crystal, symmetry, experiment, theory, remark, result
orthorhombic Ag3TaSe2S2, Cmm2, -, hybrid DFT (HSE06), -, optical dielectric constant 4.61; index of refraction (n) 2.15; Δn 0.025; optical reflectivity at photon energies below Eg 0.133; high-frequency polarizability α∞ 29.2 Å³ per formula unit
monoclinic Mg2MnSc2S6, C2/m, -, r²SCAN and HSE06, -, optical dielectric constant 5.88; ε0 − ε∞ 12.1; index of refraction (n) 2.43; Δn 0.152; optical reflectivity at photon energies below Eg 0.173; high-frequency polarizability α∞ 31.6 Å³ per formula unit
monoclinic dysprosium oxysulfate, C2/c, -, DFT (r2SCAN), -, optical dielectric constant 3.54; ε0 − ε∞ 9.29; index of refraction (n) 1.88; Δn 0.082; optical reflectivity at photon energies below Eg 0.093; high-frequency polarizability α∞ 11.5 Å³ per formula unit
orthorhombic aluminum vanadate, C222_1, -, DFT (r2SCAN), has imaginary modes, optical dielectric constant 2.45; index of refraction (n) 1.57; Δn 0.000; optical reflectivity at photon energies below Eg 0.049; high-frequency polarizability α∞ 9.70 Å³ per formula unit; highest polar LO phonon frequency 1084 cm^-1
trigonal LaYCu2O4, P-3m1, -, hybrid DFT (HSE06), -, optical dielectric constant 4.06; index of refraction (n) 2.02; Δn 0.129; optical reflectivity at photon energies below Eg 0.113; high-frequency polarizability α∞ 16.1 Å³ per formula unit
trigonal BaCd2P2, P-3m1, -, hybrid DFT (HSE06), -, optical dielectric constant 9.52; index of refraction (n) 3.09; Δn 0.104; optical reflectivity at photon energies below Eg 0.261; high-frequency polarizability α∞ 22.4 Å³ per formula unit
orthorhombic C12H8Br2MnN4, Pnnm, -, hybrid DFT (HSE06), -, optical dielectric constant 2.82; index of refraction (n) 1.68; Δn 0.240; optical reflectivity at photon energies below Eg 0.064; high-frequency polarizability α∞ 32.2 Å³ per formula unit
cubic Mg31ZnO32, Pm-3m, -, hybrid DFT (HSE06), -, optical dielectric constant 3.01; index of refraction (n) 1.74; Δn 0.000; optical reflectivity at photon energies below Eg 0.072; high-frequency polarizability α∞ 57.1 Å³ per formula unit
tetragonal BaTb2PdO5, P4/mbm, -, DFT (r2SCAN), -, optical dielectric constant 5.12; ε0 − ε∞ 17.6; index of refraction (n) 2.26; Δn 0.128; optical reflectivity at photon energies below Eg 0.150; high-frequency polarizability α∞ 17.4 Å³ per formula unit
cubic Na8SnSb4, Fd-3m, -, r²SCAN and r²SCAN+rVV10, -, optical dielectric constant 6.98; ε0 − ε∞ 3.74; index of refraction (n) 2.64; Δn 0.000; optical reflectivity at photon energies below Eg 0.203; high-frequency polarizability α∞ 63.4 Å³ per formula unit
orthorhombic Rb2PtTe2, Immm, -, hybrid DFT (HSE06), -, optical dielectric constant 5.96; index of refraction (n) 2.44; Δn 1.006; optical reflectivity at photon energies below Eg 0.175; high-frequency polarizability α∞ 25.5 Å³ per formula unit
Bi2WO4(TeO3)2, C2/c, -, hybrid DFT (HSE06), -, optical dielectric constant 5.02; index of refraction (n) 2.24; Δn 0.091; optical reflectivity at photon energies below Eg 0.147; high-frequency polarizability α∞ 29.1 Å³ per formula unit
trigonal CsCu3O2, P-3m1, -, DFT (r2SCAN), -, optical dielectric constant 4.49; ε0 − ε∞ 3.55; index of refraction (n) 2.12; Δn 0.557; optical reflectivity at photon energies below Eg 0.129; high-frequency polarizability α∞ 16.2 Å³ per formula unit
K2ScSi4O10F, I4/m, -, DFT (r2SCAN), -, optical dielectric constant 2.46; ε0 − ε∞ 3.78; index of refraction (n) 1.57; Δn 0.028; optical reflectivity at photon energies below Eg 0.049; high-frequency polarizability α∞ 20.1 Å³ per formula unit
CuPS3, C2/m, -, DFT (r2SCAN), -, optical dielectric constant 6.42; ε0 − ε∞ 1.89; index of refraction (n) 2.53; Δn 0.340; optical reflectivity at photon energies below Eg 0.188; high-frequency polarizability α∞ 16.5 Å³ per formula unit
triclinic bismuth octaborate, P-1, -, hybrid DFT (HSE06), -, optical dielectric constant 2.85; index of refraction (n) 1.69; Δn 0.151; optical reflectivity at photon energies below Eg 0.065; high-frequency polarizability α∞ 27.3 Å³ per formula unit
triclinic LaCoN3, P-1, -, r²SCAN and HSE06, -, optical dielectric constant 7.77; ε0 − ε∞ 13.9; index of refraction (n) 2.79; Δn 1.229; optical reflectivity at photon energies below Eg 0.223; high-frequency polarizability α∞ 12.8 Å³ per formula unit
orthorhombic Ba3ZrF10, Cmcm, -, hybrid DFT (HSE06), -, optical dielectric constant 2.37; index of refraction (n) 1.54; Δn 0.026; optical reflectivity at photon energies below Eg 0.045; high-frequency polarizability α∞ 16.7 Å³ per formula unit
cubic nickel iodine boracite (Ni3B7O13I), -, -, r²SCAN+U and HSE06, -, optical dielectric constant 3.78; ε0 − ε∞ 19.7; index of refraction (n) 1.94; Δn 0.000; optical reflectivity at photon energies below Eg 0.103; high-frequency polarizability α∞ 25.1 Å³ per formula unit
monoclinic YAgSiS4, P2_1/m, -, DFT (r2SCAN), has imaginary modes, optical dielectric constant 5.50; index of refraction (n) 2.34; Δn 0.157; optical reflectivity at photon energies below Eg 0.162; high-frequency polarizability α∞ 22.7 Å³ per formula unit; highest polar LO phonon frequency 604 cm^-1
HoMoO4F, P21/c, -, hybrid DFT (HSE06), -, optical dielectric constant 3.36; index of refraction (n) 1.83; Δn 0.047; optical reflectivity at photon energies below Eg 0.086; high-frequency polarizability α∞ 10.1 Å³ per formula unit
rhombohedral barium hexafluorostannate, R-3, -, DFT (r2SCAN), -, optical dielectric constant 2.33; ε0 − ε∞ 6.27; index of refraction (n) 1.53; Δn 0.030; optical reflectivity at photon energies below Eg 0.043; high-frequency polarizability α∞ 8.56 Å³ per formula unit
Mn2SiSe4, Pnma, -, r²SCAN and PBEsol+U, -, optical dielectric constant 7.69; ε0 − ε∞ 6.10; index of refraction (n) 2.77; Δn 0.156; optical reflectivity at photon energies below Eg 0.221; high-frequency polarizability α∞ 26.5 Å³ per formula unit
orthorhombic In4AsP3, Amm2, -, r²SCAN and r²SCAN+rVV10, -, optical dielectric constant 10.3; ε0 − ε∞ 2.90; index of refraction (n) 3.20; Δn 0.004; optical reflectivity at photon energies below Eg 0.275; high-frequency polarizability α∞ 37.7 Å³ per formula unit
Y2Si3O3N4 melilite, -, -, hybrid DFT (HSE06), -, optical dielectric constant 4.01; index of refraction (n) 2.00; Δn 0.005; optical reflectivity at photon energies below Eg 0.112; high-frequency polarizability α∞ 16.9 Å³ per formula unit
triclinic FeGe4P4, P1, -, DFT (r2SCAN), -, optical dielectric constant 16.5; ε0 − ε∞ 3.62; index of refraction (n) 4.06; Δn 0.236; optical reflectivity at photon energies below Eg 0.366; high-frequency polarizability α∞ 31.2 Å³ per formula unit
monoclinic terbium(III) oxide, -, "Tb2O3 (Ia-3): refractive index 1.964 (at 589 nm, only one index listed); Tb2O3 (cubic C-type, Ia-3): electronic permittivity 4.5", DFT (r2SCAN), -, optical dielectric constant 4.13; ε0 − ε∞ 17.9; index of refraction (n) 2.03; Δn 0.042; optical reflectivity at photon energies below Eg 0.116; high-frequency polarizability α∞ 8.51 Å³ per formula unit
monoclinic Na2Ca3Si3O10, C2/c, -, hybrid DFT (HSE06), -, optical dielectric constant 2.56; index of refraction (n) 1.60; Δn 0.033; optical reflectivity at photon energies below Eg 0.053; high-frequency polarizability α∞ 19.3 Å³ per formula unit
rhombohedral KSb(PO4)2, R-3, -, hybrid DFT (HSE06), -, optical dielectric constant 2.55; index of refraction (n) 1.60; Δn 0.025; optical reflectivity at photon energies below Eg 0.053; high-frequency polarizability α∞ 13.7 Å³ per formula unit
orthorhombic Fe5O4F8, Cmmm, -, r²SCAN+U and HSE06, -, optical dielectric constant 4.01; ε0 − ε∞ 8.49; index of refraction (n) 2.00; Δn 0.470; optical reflectivity at photon energies below Eg 0.112; high-frequency polarizability α∞ 23.0 Å³ per formula unit
monoclinic B3AsO6, C2, -, DFT (r2SCAN), -, optical dielectric constant 3.06; ε0 − ε∞ 11.4; index of refraction (n) 1.75; Δn 0.232; optical reflectivity at photon energies below Eg 0.074; high-frequency polarizability α∞ 10.4 Å³ per formula unit
triclinic Mn2FeWO6, P1, -, hybrid DFT (HSE06), -, optical dielectric constant 5.09; index of refraction (n) 2.26; Δn 0.072; optical reflectivity at photon energies below Eg 0.149; high-frequency polarizability α∞ 15.6 Å³ per formula unit